{"formula": "IrRhAl2", "sg": "P4/mmm", "case": "neutral Ir vacancy, 32-atom cell", "xc": "r2SCAN meta-GGA", "mean outward relaxation of the nearest neighbours around the defect [Å]": -0.121, "largest host-atom relaxation distance [Å]": 0.121}
{"formula": "NbWS2Se2", "sg": "Cm", "case": "sheet, 2 layers", "xc": "PBE+D3(BJ)", "cleavage energy [J/m^2]": 0.65}